First-principles data

Crystal, Space group, System, Theory, Remark, Result
cubic aluminium, Fm-3m, "Ti_Al–P_Al defect pair, cell with 108 lattice sites, actual separation 2.57 Å, nominal site separation 2.82 Å, 4 mutual host neighbours", PBEsol on rescaled r²SCAN geometries, "the same calculation in r2SCAN missed its lab check on indium's pairs in Cu and Ag; takes r2SCAN's k-mesh correction, which is too large for this functional", "E_bind (> 0 attractive, < 0 repulsive) 0.163 eV"
a-InZnO (In:Zn = 1:3), -, "O atom (neighbours Zn at 2.02 Å (which has 4 O), Zn at 2.04 Å (4 O), Zn at 2.05 Å (4 O), In at 2.20 Å (5 O); 2.07 Å from the defect) at an O vacancy (charge +2; the missing O was bonded to 1 In and 3 Zn; nearest metals Zn at 1.9 Å, In at 2.6 Å, Zn at 2.7 Å, Zn at 2.7 Å and Zn at 3.1 Å)", HSE06 on r²SCAN geometries, such values missed their lab check; a learned potential made the glass, ¹⁷O NMR quadrupolar coupling parameter C_Q -2.98 MHz; EFG asymmetry parameter η 0.44
OH-terminated α-Al2O3(0001) with 15.3 bridging OH nm⁻², -, "band of the rock of CH3 bonded to Si (mixed with the bend of OH bonded to two Al; the 2nd highest in wavenumber of 3 such; 2 modes per cell) at the reacting site after the step O-H* + SiMe3Cl → O-SiMe3* + HCl, 1.4 nm² per periodic cell", HSE06-D3(BJ), such values missed their lab check in r2SCAN+rVV10; the product may have lower forms, ω_harm (intensity-weighted mean) 769 1/cm
"TiN(111) ending in a complete oxygen layer at the would-be nitrogen sites, with every third O atom bonded to H", -, "MoOF4 adsorbed, 0.93 nm² supercell, gas pressure 10 Pa", transition-state theory on optB88-vdW//r²SCAN+rVV10, not checked against measurements; crowded by its periodic images; the adsorbed molecule is an ion, "log10(equilibrium coverage) of the molecularly adsorbed species at 250 °C, as a fraction of sites and with reactions neglected 0.0"
"TiO2:Al,Cl (rutile, 2 Al_Ti + 2 Cl_O in 8 f.u.)", -, "lowest-energy configuration found, relaxed to zero stress, space group Cm", LDA, not checked against measurements, calculated E_gap 2.2 eV
amorphous-phase InGaZnO4, -, "O atom (bonded to 1 In, 2 Ga and 1 Zn at 1.86 to 2.27 Å), melt-quench model no. 6, without defects", HSE06 on r²SCAN geometries, such values missed their lab check; a learned potential made the glass, ¹⁷O NMR quadrupolar coupling parameter C_Q -2.49 MHz
H-terminated Si0.5Ge0.5(100)-(2×1) (one H per dimer atom), -, "F atom (in F2N; bonded to N; one of 2 alike) of reacted NF3 (split into F2N (on Ge) and F (on Si)), at a coverage of 0.82/nm²", r²SCAN ΔSCF on r²SCAN+rVV10 geometries, "one random arrangement of the alloy; other products may be lower; less sure, as electrons probably drifted into a level that the hole pulls down", binding energy E_b of the fluorine 1s level with respect to the vacuum level of the surface without adsorbates (calibrated to one measured line) 690.40 eV
second intermediate in the aqueous cleavage of the Si-O bond of Si(OH)2(O⁻)-OSiH3 (a cluster model of SiO2 in an alkali) by acid hydrolysis with H3O⁺, -, "3 further explicit waters, etchant at 1 mol/L, associative path; at this point: adduct", ωB97M-V/SMD//B3LYP-D4, -, Wiberg bond index (WBI) for the Si-O bond to the departing group 0.56; IAO atomic charge at the Si centre 1.86 e; IAO charge q(O) of the leaving atom -1.04 e
atomic H adsorbed on Ru(10-15) precovered with 1.8 PhEt per nm², -, "1.69 nm² cell, PhEt: ethylbenzene", RPBE//rev-vdW-DF2, the same calculation in rev-vdW-DF2 missed its lab check on clean surfaces, formation energy relative to H2(g) -0.40 eV
gamma-MoNi3, -, with b the longer of the a and b axes, PBEsol, not checked against measurements, "total Fermi surface area, summed over both spins 30.0 Å⁻²; average Fermi velocity 3.04 ×10⁵ m/s; DOS at E_F 0.830 states/(eV atom)"
rutile TiO2 with 1 Zn for Ti and 1 O vacancy in 12 formula units, -, "lowest arrangement found, stress-free, space group Pm", r²SCAN+rVV10, not checked against measurements, O contribution to the valence band maximum 0.97; fractional contribution of titanium to the conduction band edge 0.95; fractional contribution of oxygen to the conduction band edge 0.05
p(2×2) asymmetric-dimer reconstruction of clean Si(100), -, "Cl atom (in ClMoO2; bonded to Mo) of the adsorbed product of the step MoO2Cl2 → MoO2Cl* + Cl*, at a coverage of 0.85/nm²", r²SCAN ΔSCF on r²SCAN+rVV10 geometries, "not checked against measurements; the product may have lower forms; less sure, as electrons probably drifted into a level that the hole pulls down", "Cl 2p3/2 BE shift (reference: Cl attached to Mo in MoO2Cl2 vapor) -2.62 eV; Cl 2p3/2 core-level shift minus its initial-state part, relative to Cl bonded to Mo in gas-phase MoO2Cl2 -2.07 eV"
the reaction CH3CH(CH3)CH3* → CH3C(CH3)CH3* + H* on Mo/N-terminated β-Mo2N(001), -, -, harmonic transition-state theory on r²SCAN+rVV10//rev-vdW-DF2, the same calculation in rev-vdW-DF2 missed its lab check on barriers, "log10(k_f/s⁻¹) at 200 °C 3.8; log10(k_f/s⁻¹) at 300 °C 5.3; log10(k_f/s⁻¹) at 400 °C 6.3; log10 of the reverse rate constant in s⁻¹ at 300 °C, per site at unit coverages 4.0; log10 γ at 300 °C, γ = reaction probability per gas-surface collision -4.6"
(0001)-oriented β-Si3N4 with 6.0 NH2 and 6.0 NH surface species per nm², -, "band of the antisymmetric N-H stretch of weakly hydrogen-bonded NH2 bonded to Si (2 modes per cell) at the reacting site before the step N-H* + SiH3(NiPr2) → N-SiH3* + HNiPr2, 1.5 nm² per periodic cell", r²SCAN+rVV10, such values missed their lab check in r2SCAN+rVV10, ω_harm (intensity-weighted mean) 3601 1/cm; harmonic wavenumber ν̃ of the deuterated analogue (D instead of H) 2654 1/cm
bare (111) face of copper, -, "reaction Ru(tmm)(CO)3 → Ru(tmm)(CO)2* + CO* (Ru(tmm)(CO)3 = tricarbonyl(trimethylenemethane)ruthenium) at a full inhibitor layer of ethanol (bound by EtOH → C2H5O* + ½ H2; 4.7 per nm²), less one molecule per cell,, 1.48 nm² supercell, gas pressure 10 Pa", transition-state theory on r²SCAN+rVV10, "not checked against measurements; from a constrained structure, not a true saddle; the inhibitors move aside, over an unknown barrier; the product can fall back, so it assumes a further step that takes 1 s; the top may be a constrained point on the way into the layer; with estimated vibrations", "log10 of the net turnover frequency in s⁻¹ at 150 °C, neglecting competing reactions -5.9; log10 of the net turnover frequency in s⁻¹ at 250 °C, neglecting competing reactions -7.3; log10 of the net turnover frequency in s⁻¹ at 350 °C, neglecting competing reactions -8.2"
gas-phase reaction Sb(NEt2)3 + NH3 → Sb(NH2)(NEt2)2 + HNEt2, -, -, ωB97M(2)//PBE0-D3(BJ), not checked against measurements, ΔH_rxn at 298 K 2.8 kJ mol⁻¹